Crystal, Symmetry, Case, Theory, Energy above the competing phase assemblage in the local-density approximation [meV/atom]
tetragonal Fe3B2, P4/mbm, compare: mixture, LDA against the same mixture relaxed again, 73
Mg2SiSe4, Pnma, compare: mixture, LDA against the same mixture relaxed again, -52